{"formula": "Ru-Pt-Ni-Al compound Ru2Pt2NiAl5", "sg": "P4/mmm", "case": "neutral aluminum on the platinum site, 40-site supercell, all Δμ = 0 relative to the elemental phases", "xc": "r²SCAN+SOC", "defect formation enthalpy ΔHf [eV]": 1.81}
{"formula": "Ga4N3P", "sg": "R3m", "case": "neutral phosphorus-site vacancy, 32-site supercell, all Δμ = 0 relative to the elemental phases", "xc": "r²SCAN+SOC", "defect formation enthalpy ΔHf [eV]": 0.76}
{"formula": "silver copper titanium sulfide (Ag2CuTiS4)", "sg": "I-42m", "case": "neutral silver-site vacancy, 40-site supercell, all Δμ = 0 relative to the elemental phases", "xc": "WC", "remark": "doubtful: it includes the strain energy of another functional's geometry", "defect formation enthalpy ΔHf [eV]": 1.28}
{"formula": "GeSi5", "sg": "C222", "case": "neutral interstitial hydrogen atom, in the silicon-rich limit, using a cell of 48 atoms", "xc": "MS-PBEl", "remark": "doubtful: it includes the strain energy of another functional's geometry", "defect formation enthalpy ΔHf [eV]": 1.75}
{"formula": "cadmium zinc oxide (CdZn2O3)", "sg": "P21", "case": "neutral oxygen interstitial, 24-site supercell, all Δμ = 0 relative to the elemental phases", "xc": "HSE", "remark": "doubtful: it includes the strain energy of another functional's geometry", "defect formation enthalpy ΔHf [eV]": 1.83}
{"formula": "CaRhCu4", "sg": "F-43m", "case": "neutral Rh vacancy, 24-atom cell, from the pure elements", "xc": "MACE-MPA-0 (machine-learned potential)", "defect formation enthalpy ΔHf [eV]": 0.87}
{"formula": "Pt-Ni-Cu compound Pt2NiCu5", "sg": "Pmmm", "case": "neutral copper on the platinum site, 32-site supercell, all Δμ = 0 relative to the elemental phases", "xc": "GGA-PBEsol", "defect formation enthalpy ΔHf [eV]": 0.40}
{"formula": "Zn6SSe2Te3", "sg": "Pm", "case": "neutral Se vacancy (site 1 of 2), 24-atom cell, from the pure elements", "xc": "GGA-PBEsol", "defect formation enthalpy ΔHf [eV]": 3.35}
{"formula": "calcium gallium phosphide (Ca4GaP)", "sg": "P4/mmm", "case": "neutral phosphorus interstitial, 24-site supercell, all Δμ = 0 relative to the elemental phases", "xc": "r²SCAN", "defect formation enthalpy ΔHf [eV]": -1.70}
{"formula": "cadmium mercury telluride (Cd2HgTe3)", "sg": "Cm", "case": "neutral cadmium-site vacancy (site 2 of 4), 36-site supercell, all Δμ = 0 relative to the elemental phases", "xc": "HSE", "remark": "doubtful: it includes the strain energy of another functional's geometry", "defect formation enthalpy ΔHf [eV]": 3.25}
{"formula": "zirconium zinc nitride (Zr4ZnN3)", "sg": "P63/mmc", "case": "neutral zinc-site vacancy, 48-site supercell, all Δμ = 0 relative to the elemental phases", "xc": "PET-OMAD-S (machine-learned potential)", "defect formation enthalpy ΔHf [eV]": 1.75}
{"formula": "La6In2NO", "sg": "Fm-3m", "case": "neutral C interstitial, 40-atom cell, from the pure elements", "xc": "DFT-LDA", "remark": "doubtful: it includes the strain energy of another functional's geometry", "defect formation enthalpy ΔHf [eV]": 1.04}